First-principles data

Formula, System, Theory, Remark, Vacuum-referenced Sr 3d5/2 core-level binding energy calibrated against one experimental peak [eV]
"bare tetragonal SrTiO3(001), SrO-ended", surface Sr atom (bonded to 8 O; 0.2 Å below the surface's top heavy atom; one of 8 alike), HSE06 ΔSCF on r²SCAN+rVV10 geometries, "its lab check passed, but had no case like this; the real surface's full reconstruction is left out; its calibration, in a metal, may not carry over", 136.50